First-principles data

crystal, theory, d(Si–F) at the transition state for the bond being cleaved [angstrom], "ν_imag of the transition state (magnitude, slab frozen) [cm-1]", "q_ads(TS), net Bader charge [e]", ZPE(TS) − ZPE(reactant state) [eV]
SiF3(ads) → SiF2(ads) + F(ads) on the Rh(100) surface, rev-vdW-DF2, 2.42, 128, -0.14, -0.04